{"formula": "ordered AlP₀.₇₅As₀.₂₅", "sg": "Amm2", "case": "using the Ga₄P₃As cell parameters", "xc": "PBEsol", "Hill shear modulus [GPa]": 44.10, "modulus of elasticity (Hill average) [GPa]": 113.4, "Poisson's ratio (Voigt–Reuss–Hill average)": 0.286, "v_L (polycrystal) [km/s]": 7.298, "polycrystalline transverse sound velocity [km/s]": 3.994}
{"formula": "AgP₂Ta", "sg": "R3̄m", "xc": "PET-OMat-S (machine-learned potential)", "E_form [eV atom⁻¹]": -0.16}
{"formula": "Al₂Co", "sg": "I4/mmm", "xc": "PET-OMat-S (machine-learned potential)", "remark": "without LO-TO splitting", "ω_max(Γ) [1/cm]": 432}
{"formula": "S₃SnSr", "sg": "Pnma", "case": "uniaxial [100] strain of +4.5%, laterally clamped", "xc": "HSEsol", "remark": "doubtful: the step to a band edge, which was taken from another method's bands, may not hold here", "computed E_g (direct) [eV]": 1.892}
{"formula": "B₂FePd₃", "sg": "Fmm2", "xc": "SevenNet-l3i5 (machine-learned potential)", "remark": "not the ground state", "atomic volume [Å³/atom]": 11.4}
{"formula": "Cd₂HgMgTe₄", "sg": "Pm", "xc": "PBEsol", "hole effective mass (harmonic mean over directions) [mₑ]": 0.161}
{"formula": "Bi₂SeTe₂", "sg": "R3̄m", "xc": "GLLB-SC", "computed energy gap [eV]": 0.32, "expt.": "band gap 0.3 eV (n-type)"}
{"formula": "Cd₂S₄SeZn₃", "sg": "R3m", "xc": "SCAN", "computed energy gap [eV]": 1.26}
{"formula": "γ-Ge3N4", "sg": "Fd-3m", "xc": "LDA", "atomic volume [Å³/atom]": 9.8}
{"formula": "BaPbHf2O6", "sg": "P4/mmm", "case": "-1.6% biaxial strain in the (001) plane", "xc": "PBE", "computed E_g (direct) [eV]": 3.653}
{"formula": "D03 Fe₃Si", "case": "P = 20 GPa", "xc": "PBEsol", "average DOS within approximately ±0.2 eV of the Fermi level [states/eV per atom]": 0.905, "Fermi velocity averaged over the Fermi surface [10⁵ m/s]": 1.680, "spin polarisation in the vicinity of the Fermi level [%]": 45.61, "maximum atom-resolved spin moment [μB]": 2.341, "expt.": "Fe3Si (Cu2MnAl type, Fm-3m) at ambient pressure: ordered moment 2.15 μB (for Fe, Fe II site)"}
{"formula": "Ag₂BrF", "sg": "Amm2", "xc": "PET-MAD-S 1.6 (machine-learned potential)", "E_form [eV atom⁻¹]": -0.78}
{"formula": "B₂GaInN₄", "sg": "Cm", "xc": "r2SCAN+rVV10", "computed energy gap [eV]": 2.28}
{"formula": "Fe₆MnNiPt₂", "sg": "P4mm", "xc": "PET-OMat-S (machine-learned potential)", "single-crystal elastic constant C44 [GPa]": 96.25, "Poisson's ratio (Voigt–Reuss–Hill average)": 0.330, "v_L (polycrystal) [km/s]": 4.666, "polycrystalline transverse sound velocity [km/s]": 2.351, "θ_D^el [K]": 340.3}
{"formula": "Co₂CuNi", "sg": "R3m", "xc": "PET-OMat-S (machine-learned potential)", "atomic volume [Å³/atom]": 11.0}
{"formula": "ordered Cd₀.₅Hg₀.₅Te", "sg": "Pmn2₁", "xc": "PBEsol", "atomic volume [Å³/atom]": 34.5}